transition-state theory on HSE06-D3(BJ)//r²SCAN+rVV10 gives (dimethylamino)trimethylsilane adsorbed on SiO₂ (amorphous, 4.1 surface F per nm²) (1.45 nm² cell) (remark: not checked against measurements; one patch of a glass that a learned potential made; the slab has a lower form) an Arrhenius activation energy of molecular desorption at 250 °C of 0.64 eV, a log10[k_des,mol (s⁻¹)] at 150 °C of 10.3, a log10[k_des,mol (s⁻¹)] at 250 °C of 11.8 and a log10[k_des,mol (s⁻¹)] at 350 °C of 12.7. transition-state theory on HSE06-D3(BJ)//r²SCAN+rVV10 gives MoO2Cl2 adsorbed on a full inhibitor layer of (dimethylamino)trimethylsilane (bound by SiMe3(NMe2) + H* → SiC3H9* + C2H7N; 2.0 per nm²), less one molecule per cell, on β-Si₃N₄(0001) with 6.0 × 10¹⁴ cm⁻² OH and 6.0 × 10¹⁴ cm⁻² NH (1.50 nm² cell) (remark: not checked against measurements; the slab has a lower form; with estimated vibrations) an Arrhenius activation energy of molecular desorption at 400 °C of 0.87 eV, a log10[k_des,mol (s⁻¹)] at 250 °C of 8.6, a log10[k_des,mol (s⁻¹)] at 400 °C of 10.5 and a log10[k_des,mol (s⁻¹)] at 550 °C of 11.7. transition-state theory on r²SCAN+rVV10 predicts that benzotriazole adsorbed on clean (110) facet of W (1.13 nm² cell) has an Arrhenius activation energy of molecular desorption at 250 °C of 4.35 eV, a log10 of the pre-exponential factor for molecular desorption in s⁻¹ at 250 °C of 19.8, a log10[k_des,mol (s⁻¹)] at 150 °C of -32.0, a log10[k_des,mol (s⁻¹)] at 250 °C of -22.1, a log10[k_des,mol (s⁻¹)] at 350 °C of -15.4 and a log10[k_des,mol (s⁻¹)] at 450 °C of -10.6. transition-state theory on rev-vdW-DF2//r²SCAN+rVV10 gives RuO4 adsorbed on a full inhibitor layer of butanoic acid (bound by nPrCOOH → C4H7O2* + ½ H2; 6.1 per nm²) on clean (111) facet of Cu (1.48 nm² cell) (remark: not checked against measurements; it binds more strongly between the inhibitors; the adsorbed precursor is ionized, so this holds only at about one per cell; with estimated vibrations) an Arrhenius activation energy of molecular desorption at 250 °C of 0.44 eV, a log10[k_des,mol (s⁻¹)] at 150 °C of 10.2, a log10[k_des,mol (s⁻¹)] at 250 °C of 11.2 and a log10[k_des,mol (s⁻¹)] at 350 °C of 11.8. transition-state theory on r²SCAN+rVV10 predicts that MoCl5 adsorbed on a full inhibitor layer of N,N-dimethylaniline (bound by PhNMe2 → C8H10N* + ½ H2; 2.0 per nm²) on clean (110) facet of Mo (1.54 nm² cell) (remark: not checked against measurements; with estimated vibrations) has an Arrhenius activation energy of molecular desorption at 400 °C of 3.11 eV, a log10 of the pre-exponential factor for molecular desorption in s⁻¹ at 400 °C of 18.1, a log10[k_des,mol (s⁻¹)] at 250 °C of -11.9, a log10[k_des,mol (s⁻¹)] at 400 °C of -5.2 and a log10[k_des,mol (s⁻¹)] at 550 °C of -1.0. transition-state theory on r²SCAN+rVV10 predicts that tetrakis(dimethylamido)molybdenum adsorbed on clean (111) facet of Pt (1.07 nm² cell) (remark: its electronic state is in doubt) has an Arrhenius activation energy of molecular desorption at 250 °C of 4.20 eV, a log10 of the pre-exponential factor for molecular desorption in s⁻¹ at 250 °C of 23.1, a log10[k_des,mol (s⁻¹)] at 150 °C of -27.0, a log10[k_des,mol (s⁻¹)] at 250 °C of -17.4, a log10[k_des,mol (s⁻¹)] at 350 °C of -10.9 and a log10[k_des,mol (s⁻¹)] at 450 °C of -6.2. transition-state theory on optB88-vdW//r²SCAN+rVV10 gives MoCl5 adsorbed on a full inhibitor layer of bis(dimethylamino)dimethylsilane (bound by SiMe2(NMe2)2 + H* → SiC4H12N* + C2H7N; 1.7 per nm²) on a-HfO₂ slab with 6.7 surface OH per nm² (1.19 nm² cell) (remark: not checked against measurements; one patch of a glass that a learned potential made; with estimated vibrations) an Arrhenius activation energy of molecular desorption at 400 °C of 0.76 eV, a log10[k_des,mol (s⁻¹)] at 250 °C of 9.2, a log10[k_des,mol (s⁻¹)] at 400 °C of 10.9 and a log10[k_des,mol (s⁻¹)] at 550 °C of 11.9. transition-state theory on optB88-vdW//r²SCAN+rVV10 predicts that tetraisopropoxohafnium adsorbed on amorphous TiO2 with 4.1 OH per nm² (1.46 nm² cell) (remark: not checked against measurements; one patch of a glass that a learned potential made) has an Arrhenius activation energy of molecular desorption at 250 °C of 2.89 eV, a log10[k_des,mol (s⁻¹)] at 150 °C of -10.9, a log10[k_des,mol (s⁻¹)] at 250 °C of -4.3, a log10[k_des,mol (s⁻¹)] at 350 °C of 0.1 and a log10[k_des,mol (s⁻¹)] at 450 °C of 3.3. transition-state theory on r²SCAN+rVV10 predicts that bis(cyclopentadienyl)dimethylhafnium adsorbed on bare TiN(100) (1.16 nm² cell) (remark: not checked against measurements) has an Arrhenius activation energy of molecular desorption at 250 °C of 0.90 eV, a log10 of the pre-exponential factor for molecular desorption in s⁻¹ at 250 °C of 18.1, a log10[k_des,mol (s⁻¹)] at 150 °C of 7.4, a log10[k_des,mol (s⁻¹)] at 250 °C of 9.5, a log10[k_des,mol (s⁻¹)] at 350 °C of 10.8 and a log10[k_des,mol (s⁻¹)] at 450 °C of 11.8. transition-state theory on rev-vdW-DF2//r²SCAN+rVV10 gives aniline adsorbed on amorphous MoO₃ with 4.1 OH/nm² (model of the native oxide on Mo) (1.46 nm² cell) (remark: not checked against measurements; an electron probably moves on adsorption; one patch of a glass that a learned potential made; the adsorbed molecule is an ion) an Arrhenius activation energy of molecular desorption at 250 °C of 0.74 eV, a log10[k_des,mol (s⁻¹)] at 150 °C of 7.7, a log10[k_des,mol (s⁻¹)] at 250 °C of 9.4, a log10[k_des,mol (s⁻¹)] at 350 °C of 10.5 and a log10[k_des,mol (s⁻¹)] at 450 °C of 11.3. transition-state theory on optB88-vdW//r²SCAN+rVV10 predicts that MoOF4 adsorbed on Si(100)-(2×1):H with one H per dimer atom (1.18 nm² cell) (remark: not checked against measurements; an electron probably moves on adsorption) has an Arrhenius activation energy of molecular desorption at 250 °C of 0.45 eV, a log10[k_des,mol (s⁻¹)] at 150 °C of 10.9, a log10[k_des,mol (s⁻¹)] at 250 °C of 11.9, a log10[k_des,mol (s⁻¹)] at 350 °C of 12.6 and a log10[k_des,mol (s⁻¹)] at 450 °C of 13.1. transition-state theory on optB88-vdW//r²SCAN+rVV10 predicts that (cyclopentadienyl)tris(dimethylamido)hafnium adsorbed on a full inhibitor layer of butylamine (bound by BuNH2 → C4H10N* + ½ H2; 2.5 per nm²) on clean (0001) facet of Ru (1.57 nm² cell) (remark: not checked against measurements; with estimated vibrations) has an Arrhenius activation energy of molecular desorption at 250 °C of 0.98 eV, a log10[k_des,mol (s⁻¹)] at 150 °C of 7.4, a log10[k_des,mol (s⁻¹)] at 250 °C of 9.7 and a log10[k_des,mol (s⁻¹)] at 350 °C of 11.2. transition-state theory on r²SCAN+rVV10 gives bis(dimethylamino)dimethylsilane adsorbed on clean (0001) facet of Co (0.84 nm² cell) (remark: crowded by its periodic images) an Arrhenius activation energy of molecular desorption at 250 °C of 1.34 eV, a log10 of the pre-exponential factor for molecular desorption in s⁻¹ at 250 °C of 20.3, a log10[k_des,mol (s⁻¹)] at 150 °C of 4.3, a log10[k_des,mol (s⁻¹)] at 250 °C of 7.3, a log10[k_des,mol (s⁻¹)] at 350 °C of 9.4 and a log10[k_des,mol (s⁻¹)] at 450 °C of 10.9. transition-state theory on rev-vdW-DF2//r²SCAN+rVV10 gives HfCl4 adsorbed on a full inhibitor layer of (dimethylamino)trimethylsilane (bound by SiMe3(NMe2) + H* → SiC3H9* + C2H7N; 3.9 per nm²), less one molecule per cell, on a-Ta₂O₅ slab with 4.7 surface OH per nm² (1.27 nm² cell) (remark: not checked against measurements; one patch of a glass that a learned potential made; the slab has a lower form; with estimated vibrations) an Arrhenius activation energy of molecular desorption at 250 °C of 0.57 eV, a log10[k_des,mol (s⁻¹)] at 150 °C of 10.7, a log10[k_des,mol (s⁻¹)] at 250 °C of 12.0 and a log10[k_des,mol (s⁻¹)] at 350 °C of 12.9. transition-state theory on r²SCAN+rVV10 gives MoO2Cl2 adsorbed on bare NiAl(110) surface (0.92 nm² cell) (remark: not checked against measurements; a structure isn't fully relaxed) an Arrhenius activation energy of molecular desorption at 250 °C of 2.59 eV, a log10 of the pre-exponential factor for molecular desorption in s⁻¹ at 250 °C of 18.5, a log10[k_des,mol (s⁻¹)] at 150 °C of -12.3, a log10[k_des,mol (s⁻¹)] at 250 °C of -6.4, a log10[k_des,mol (s⁻¹)] at 350 °C of -2.4 and a log10[k_des,mol (s⁻¹)] at 450 °C of 0.4. transition-state theory on optB88-vdW//r²SCAN+rVV10 gives bis(acetylacetonato)dioxomolybdenum adsorbed on clean TiSi₂(001) with the C54 structure (1.57 nm² cell) (remark: not checked against measurements; includes a rearrangement of the surface; the slab has a lower form) an Arrhenius activation energy of molecular desorption at 250 °C of 4.30 eV, a log10[k_des,mol (s⁻¹)] at 150 °C of -28.8, a log10[k_des,mol (s⁻¹)] at 250 °C of -19.0, a log10[k_des,mol (s⁻¹)] at 350 °C of -12.4 and a log10[k_des,mol (s⁻¹)] at 450 °C of -7.6.